Q: What does optB88-vdW//rev-vdW-DF2 give for atomic I adsorbed on Si-terminated IrSi(011) (axes b < a < c) precovered with 7.6 Si per nm² (1.57 nm² cell) (remark: the same calculation in rev-vdW-DF2 missed its lab check on clean surfaces; the surface itself rearranges)?
A: The adsorption energy (negative if bound) is -2.59 eV and the change in adsorption energy from the clean surface (positive if weaker) is -0.04 eV.

Q: What does rev-vdW-DF2//r2SCAN+rVV10 give for the reaction Hf* + 4 Cl* + 3 Hdmae(g) → Hf vacancy + HfCl(dmae)3(g) + 3 HCl(g) (dmae = 2-dimethylaminoethoxide) at a top Hf atom (originally bonded to 4 O and 3 Cl) on HfO2(-111) (monoclinic, chlorinated surface, 9.2 Cl/nm²) (1.31 nm² cell) (remark: r2SCAN+rVV10 missed its lab check on which materials etch; includes the strain of a crowded layer; may include a rearrangement of the surface)?
A: The overall reaction energy per atom removed is 0.31 eV.

Q: What does r2SCAN give for Os on Nb's site in Nb2N (space group P-31m) (remark: not checked against measurements)?
A: The solution energy (against bulk Os and bulk Nb) is 2.70 eV.

Task: estimate the PBEsol on HSE06 geometries result for a pair made of cadmium at the gallium position and a fluorine interstitial (Cd_Ga–F_i) in gallium mononitride (charge -1, spin 1/2, about C1 symmetry, nucleus: Cd with 4 N at 2.15 to 2.52 Å and 1 F at 2.37 Å, part of the defect, 2.52 Å from the atom with the most spin).
Answer: net spin on the atom (in its Voronoi cell) 0.027 electrons

Task: estimate the transition-state theory on rev-vdW-DF2 with r2SCAN+rVV10's prefactor result for a single Cl atom adsorbed on bare Si(100) in the p(2×2) asymmetric-dimer reconstruction (remark: the same calculation in r2SCAN+rVV10 missed its lab check on barriers; the search for paths was incomplete).
Answer: rate per path of hopping in the easiest direction (25 °C) 7e-07 s⁻¹, rate per path of hopping in the easiest direction (100 °C) 0.0040 s⁻¹, rate per path of hopping in the easiest direction (250 °C) 77 s⁻¹ and rate per path of hopping in the easiest direction (400 °C) 18000 s⁻¹

Task: estimate the harmonic transition-state theory on r2SCAN+rVV10//rev-vdW-DF2 result for the reaction AlH(Me-amd)* → Al(Me-amd)* + H* on Al-terminated Ni2Al3(10-11) (Me-amd: N,N'-dimethylacetamidinate) (remark: the same calculation in rev-vdW-DF2 missed its lab check on barriers).
Answer: log10 of the forward rate constant in s⁻¹ (200 °C) 2.0, log10 of the forward rate constant in s⁻¹ (300 °C) 3.9, log10 of the forward rate constant in s⁻¹ (400 °C) 5.3 and log10 of the backward rate constant in s⁻¹ (300 °C, per site at unit coverages) 5.1

Task: estimate the RPBE on rescaled r2SCAN geometries result for the Ti-B pair (Ti on Al's site and interstitial B) in Al (space group Fm-3m) (108-site supercell, 3.18 Å apart, sharing 3 host neighbours, B beside 6 Al) (remark: not checked against measurements; the interaction reaches far, so further shells and periodic images may matter).
Answer: binding energy (positive if they attract) -0.206 eV

Q: What does r2SCAN on HSE06 geometries give for a pair made of magnesium at the silicon position and silicon on the carbon site (Mg_Si–Si_C) in 4H-carborundum (space group No. 186) (4H polytype, charge -1, spin 1/2, on the quasi-cubic site of C and the quasi-cubic site of Si, about C3v symmetry, nucleus: Si with 4 C at 1.90 to 1.91 Å, 3.26 Å from the atom with the most spin)?
A: The net spin on the atom (in its Voronoi cell) is 0.004 electrons.

Task: estimate the rev-vdW-DF2 result for atomic silicon on the stepped (321) surface of molybdenum (1.8 Si atoms/nm², most stable site).
Answer: vibrational frequency of Si in the fixed host (lowest of three modes) 154 cm⁻¹, vibrational frequency of Si in the fixed host (middle of three modes) 246 cm⁻¹ and vibrational frequency of Si in the fixed host (highest of three modes) 288 cm⁻¹

Q: What does harmonic transition-state theory on rev-vdW-DF2 give for the reaction Rh(cod)(Cp)* → Rh(cyclo[CCHCHCHCH])(cod)* + H* on Rh(111) precovered with 7.6 CO per nm² (1.57 nm² cell, cod: 1,5-cyclooctadiene) (remark: this method missed its lab check on clean surfaces' barriers; any barrier to entering the layer is left out; may be too fast, as any rise to the separated fragments isn't counted)?
A: The log10 of the reaction probability per collision from the gas (300 °C, if the layer doesn't block it) is 0.0.

Q: What does r2SCAN give for an In atom (bonded to 6 O; 3.96 Å from the defect) at interstitial H (charge +1; as a hydroxyl; nearest metals In at 2.5 Å, Ga at 2.5 Å, In at 2.6 Å, In at 2.7 Å and Zn at 2.8 Å) in amorphous In-Ga-Zn oxide (In:Ga:Zn = 3:1:2) (remark: not checked against measurements; a learned potential made the glass; without the cell's charged background, about 0.2 eV higher per unit of positive charge; with the core hole its sign may differ)?
A: The initial-state In 1s binding-energy shift (relative to its element's mean in the defect-free film) is -0.30 eV and the initial-state In 1s binding-energy shift (relative to the same atom without the defect) is 0.00 eV.

Task: estimate the r2SCAN+rVV10 on rev-vdW-DF2 geometries result for an ordered monolayer of the alkyne C10H18 (R-C≡CH → RCC* + ½ H2, R = octyl) on bare Pt(111) surface (4.28 molecules per nm², 2 per cell) (remark: this kind of calculation missed its lab check; such changes were mostly too negative).
Answer: change in work function on coating -2.54 eV